Computed values

ordered Zr0.75Ti0.25N (I4/mmm, No. 139), neutral hydrogen interstitial, 32-atom cell / HSEsol / density of states within about 0.4 eV of the Fermi level: 0.314 states/eV per atom
Cu4Ni (I4/m) / DFT-PBEsol / density of states within about 0.4 eV of the Fermi level: 0.506 states/eV per atom / shear modulus (Hill average): 67.36 GPa / Young's modulus (Hill average): 179.8 GPa / elastic constant C11: 253.4 GPa / elastic constant C12: 133.5 GPa / elastic constant C13: 157.0 GPa
CuGaPt2 (I4/mmm, No. 139), neutral platinum vacancy defect, 32-atom cell / rMS-RPBEl / density of states within about 0.4 eV of the Fermi level: 0.279 states/eV per atom
Ag2Cu3Al8 (Cmmm) / rMS-RPBEl / density of states within about 0.4 eV of the Fermi level: 0.258 states/eV per atom
copper aluminum diselenide (R3m, No. 160), lead atom occupying an aluminum lattice site, 1 in 7 / DFT-PBEsol / density of states within about 0.4 eV of the Fermi level: 0.178 states/eV per atom
CoIrW2 (P4/mmm, No. 123), iron atom occupying a cobalt lattice site, 1 in 8 / DFT-r2SCAN / density of states within about 0.4 eV of the Fermi level: 0.560 states/eV per atom
Au2Cu2SnBi (I4mm), Ni substituting for Au (next to 1 Au, 4 Bi, 4 Cu and 1 Sn), 1 in 10 / DFT-PBEsol / density of states within about 0.4 eV of the Fermi level: 0.344 states/eV per atom
B6CaW2 (Immm, No. 71) / rMS-RPBEl / density of states within about 0.4 eV of the Fermi level: 0.273 states/eV per atom